monoclinic FrInS<sub>2</sub> [C2/c]
functional: r2SCAN
average distance from the In site to its 4 nearest neighbors: 2.483 angstrom

monoclinic Al<sub>4</sub>InNPAs<sub>3</sub> [Cm]
functional: r2SCAN
average distance from the In site to its 4 nearest neighbors: 2.461 angstrom